Computed values

With HSE06 on r²SCAN geometries, we obtain for an In atom (neighbours O at 2.04, 2.06, 2.20 and 2.25 Å; nearest metal In at 3.26 Å; 2.31 Å from the defect) with the most spin in its sphere at an O vacancy (charge +1; the missing O was bonded to 3 In; nearest metals In at 2.1 Å, In at 2.3 Å, In at 2.5 Å, Ga at 3.2 Å and Zn at 3.6 Å) in amorphous InGaZnO4 of low density (4.75 g/cm³) (remark: not checked against measurements; a learned potential made the glass; it may ionize in a larger cell; this method's Ga and In couplings were 30 to 70% too small in two measured radicals; the isotropic part lacks core polarization; this form is never the stable one in HSE06) a ¹¹⁵In isotropic hyperfine coupling constant of 1763 MHz, a ¹¹⁵In hyperfine coupling tensor principal component (smallest in magnitude) of 1748 MHz, an A_mid(¹¹⁵In) (hyperfine principal value of intermediate magnitude) of 1752 MHz and a principal hyperfine parameter Aii of ¹¹⁵In (largest in magnitude) of 1787 MHz.